Within PBE, 1T-VS2 (P-3m1) is found to have a mean atomic volume of 19.9 Å3/atom. KNi4H2Se2 (Cmmm) was studied in PBE, where its density ρ equals 5.71 g/cm3, its cohesive energy Ec equals 3.61 eV atom⁻¹ and its density of states at the Fermi energy equals 0.82 per eV per atom. NaClO3 (P213) was studied in r²SCAN (on a learned potential's structures, which DFT didn't relax again where its forces were small, with any size correction from that potential's own relaxations), where its Em (Na vacancy, 3D) equals 0.53 eV. Within HSE06, with the vacuum from r²SCAN+rVV10, a (0001)-oriented HfSnGeS6 surface (P312) is found to have an ionisation energy calculated with HSE06 of 7.16 eV and a HSE06 electron affinity of the most stable surface of 5.71 eV. Within r²SCAN+rVV10, ThOI2 (P63/mmc) is found to have a density ρ of 7.23 g/cm3, an energy above the lowest-energy combination of other phases of -34 meV/atom and a cohesive energy Ec of 5.53 eV atom⁻¹. NbSe2Br2 (C2/m) was studied in r²SCAN+rVV10, where its density ρ equals 5.30 g/cm3, its energy above the lowest-energy combination of other phases equals -18 meV/atom and its cohesive energy Ec equals 3.93 eV atom⁻¹. Within PBEsol, Si: silicon with 3 B, 1 N and 1 H added, and 3 Si removed, in charge state −2, structure 0d403f is found to have an E − E_initial of 1.02 eV. Tm2BC2 (I4/mmm) was studied in r2SCAN (remark: 4f levels left out), where its theoretical band-gap energy equals 0.00 eV.